## Mn4Pt2CuAg in C222
HSE results
remark: not the ground state
density of states within about 0.4 eV of the Fermi level: 0.255 states/eV per atom
spin polarisation near the Fermi level: -8.95 %
shear modulus (Hill average): 43.33 GPa
Young's modulus (Hill average): 115.9 GPa
highest zone-centre vibration of the computed cell: 240.9 cm⁻¹
largest spin moment on one atom: 4.450 μB

## Y2PtZn3 in Pmm2
HSE results
density of states within about 0.4 eV of the Fermi level: 0.517 states/eV per atom

## AlB2-type MgB2 in P6/mmm, Re substituting for Mg, 1 in 24
BEEF-vdW results
density of states within about 0.4 eV of the Fermi level: 0.226 states/eV per atom

## Nb4WSe10 in Cm, neutral V_Nb (site 4 of 4), 45-atom simulation cell
r²SCAN+rVV10 results
density of states within about 0.4 eV of the Fermi level: 0.573 states/eV per atom

## Cu2CdGeSe2Te2 in Fmm2, As substituting for Te, 1 in 8
r²SCAN+SOC results
density of states within about 0.4 eV of the Fermi level: 0.268 states/eV per atom

## CoNiPt2 in P-1
HSE results
density of states within about 0.4 eV of the Fermi level: 0.282 states/eV per atom
spin polarisation near the Fermi level: -16.28 %
largest spin moment on one atom: 2.320 μB

## Sr2RhPd3In4 in C222, Cd_In (site 2 of 3), 1-in-12 replacement
r²SCAN results
density of states within about 0.4 eV of the Fermi level: 0.489 states/eV per atom

## Ni3Ti-type TiPd3, Pb_Ti (site 2 of 2), 1-in-12 replacement
r²SCAN+SOC results
density of states within about 0.4 eV of the Fermi level: 0.378 states/eV per atom